- B2O2NH [Cc, #9]: HSE06 hybrid DFT calculated minimum direct energy gap 6.78 eV, theoretical density 1.73 g/cm3, formation energy with respect to competing phases 44 meV atom⁻¹
- K4Na2O3 [C2/m]: HSE06 hybrid DFT calculated minimum direct energy gap 2.92 eV, theoretical density 2.31 g/cm3, formation energy with respect to competing phases 36 meV atom⁻¹
- BaBe2As2 [I4/mmm, #139]: HSE06 hybrid DFT calculated minimum direct energy gap 0.81 eV
- NaCuO [I4/mmm, #139]: HSE06 hybrid DFT calculated minimum direct energy gap 2.81 eV